Formula; Space group; Method; Result
rhombohedral Ga4Co8Fe3Hf; No. 166; r²SCAN; "magnetization 1.01 T; DOS spin polarization at EF 28 %"
rhombohedral FrCrSe2O8; No. 148; r2SCAN+U; magnetization 0.17 T
LiCrN2; Pna21; r²SCAN; "magnetization 0.27 T; DOS spin polarization at EF 100 %"
monoclinic ZrU2Se6; No. 12; r2SCAN+rVV10; magnetization 0.18 T
trigonal WTa2Te4Se2; No. 156; r2SCAN+rVV10; "magnetization 0.001 T; DOS spin polarization at EF 4 %"
orthorhombic Pt3Rh3Ni2; No. 47; r²SCAN; "magnetization 0.44 T; DOS spin polarization at EF -34 %"
monoclinic Sn4La3Ba2; No. 14; r²SCAN; "magnetization 0.033 T; DOS spin polarization at EF 34 %"
hexagonal Ga4Cu2Ba3; No. 187; r²SCAN; "magnetization 0.013 T; DOS spin polarization at EF -13 %"